Calculated properties

RbTl2MoBr8 (space group P2/m) | r2SCAN+U+rVV10 | net moment 0.00 μB/atom
luzonite-type In0.75Ga0.25As (space group P-43m), C_As center, at the defect's most favorable μ limit | r2SCAN+rVV10 with HSE06 band edges | formation energy with Fermi level in mid gap 2.40 eV
KNbPdTe3 (space group P21/m) | r2SCAN+rVV10 | calculated band gap with spin-orbit coupling 0.00 eV
zinc-blende ZnS (space group F-43m), gallium interstitial migration, 3+ charge state | DFT-r2SCAN | migration barrier (in all three dimensions) 2.07 eV
Ti7NbN8 (space group Fm-3m), (100) surface plane, top layer Ti3NbN4, then Ti4N4 | DFT-r2SCAN | work function 2.75 eV
Nb2Se9 (space group P-1), O_Se center, Wyckoff site 2i, x = 0.46, y = 0.3, z = 0.64 | r2SCAN+rVV10 with HSE06 band edges | transition level above valence band (+1/0) 0.24 eV | transition level below conduction band (+1/0) 1.24 eV | transition level above valence band (0/-1) 0.69 eV | transition level below conduction band (0/-1) 0.79 eV | transition level above valence band (-1/-2) 1.08 eV | transition level below conduction band (-1/-2) 0.40 eV
TbCu4In (space group F-43m), (110) surface plane, top layer 2 Cu, then TbCu2In and, on the other side, top layer TbCu2In, then 2 Cu | DFT-r2SCAN | mean surface energy 1.60 J/m² | mean tensile surface stress averaged over directions 1.2 N/m
MgGeN2 (magnesium germanium nitride) (space group I-42d), Va_Mg center | r2SCAN with HSE06 band edges (remark: further charges may be stable) | unpaired electrons (charge +4) 0.00 | unpaired electrons (charge +3) 1 | unpaired electrons (charge +2) 0.00 | unpaired electrons (charge 0) 2 | unpaired electrons (charge -1) 1 | unpaired electrons (charge -2) 0.00
Pt5InSi (space group P4/mmm), (001) surface plane, top layer PtIn, then 2 Pt | DFT-r2SCAN | work function 4.69 eV
Sr2Cu2CoO2Se2 (space group I4/mmm), (001) surface plane, top layer a half layer of Cu, then Se | DFT-r2SCAN | empty surface states below conduction bottom 0.12 eV | tensile surface stress averaged over directions 0.1 N/m
Ta4WMn (space group P4/mmm), (110) surface plane, top layer Ta4WMn, then Ta4WMn | DFT-r2SCAN | surface energy 2.89 J/m2
SnGe2Si (space group I-42d), (001) surface, ending in 2 Ge over SnSi, from the bulk band edges | DFT-r2SCAN | electron affinity 3.98 eV
InAlO3 (space group P63/mmc), Mg_Al center, at the defect's most favorable μ limit | r2SCAN with HSE06 band edges (remark: further charges may be stable) | formation energy with Fermi level in mid gap 0.72 eV
ε-hafnium dihydride (space group I4/mmm), Al at infinite dilution | DFT-r2SCAN (remark: it replaces Hf; with a chemical potential of -0.38 eV for the replaced atom) | heat of solution from its element 3.18 eV
ZrS2 (space group P63mc), Hf on Zr's site, in the growth that favours it most | r2SCAN+rVV10 with HSE06 band edges | formation energy with Fermi level in mid gap 0.00 eV
rutile germania (space group P42/mnm), nearest-neighbor Va_O–H_i pair | DFT-HSE06 (remark: the atom fills the vacancy; shallow levels aren't counted) | lowest stable charge 1 e